Calculated properties

1. calcium manganese hafnium selenide CaMnHf2Se6 [Fdd2, no. 43]: r2SCAN largest atomic magnetic moment 4.42 μB, spontaneous magnetization 0.00 T, energy of the lowest non-ferromagnetic order relative to the ferromagnetic state -2 meV per magnetic atom
2. Ti-Cu compound TiCu5 [F-43m, no. 216]: the RPA on formation and cohesion (on r2SCAN's orbitals) (remark: from hcp Ti) formation energy from exact exchange plus RPA correlation (EXX+RPA) 0.00 eV atom⁻¹
3. Be2SiON2 [I-4m2, no. 119]: HSE06 calculated minimum direct energy gap 5.87 eV
4. titanium niobium selenide TiNb4Se8 [P6_3/mmc, no. 194]: r2SCAN+rVV10 mass density 6.53 g/cm3, formation energy with respect to competing phases -19 meV per atom, E_coh 5.28 eV atom⁻¹, density of states at the Fermi level 0.29 per eV per atom
5. (10-12) NiAs-type chromium monotelluride surface [P6_3/mmc, no. 194]: r2SCAN surface energy per unit area 0.46 J/m²
6. CoRhZrTe6 [Pm]: r2SCAN+rVV10 largest atomic magnetic moment 1.39 μB, magnitude of the spin polarisation P at the Fermi energy 33 %
7. titanium vanadium oxide Ti2VO6 [P2_1/c, no. 14]: r2SCAN+U G 98 GPa, Young's modulus of elasticity 256 GPa
8. GeSe2S [P21/c]: HSE06 with spin-orbit coupling ΔEg (smallest vertical gap minus band gap, HSE06 with SOC) 0.16 eV, SOC-induced band gap narrowing (HSE06) 0.00 eV